c-BN, Cu substitutional on B, -1 charge state with 1 unpaired e⁻ / r2SCAN (remark: rough, as its electronic state depends on the k-points; the force constants are rough) / stretching force constant between Cu and N (the 4 nearest N): 16.6 eV/Å²